{"compound": "hydrogen interstitial in melt-quenched amorphous InGaZnO4 (3 K/ps)", "system": "168-atom model no. 7", "method": "HSE06 (relaxed in HSE06) + transition-state theory with r2SCAN prefactors", "remark": "a learned potential made the glass; the activation energy is too high, to judge by measurements", "activation energy Ea for diffusion of the defect with charge +1 between 100 and 400 °C [eV]": 0.99, "log D0 (base 10, D0 in cm²/s) from the Arrhenius relation D = D0 exp(-Ea/kT), q = +1, 100 to 400 °C": -1.5}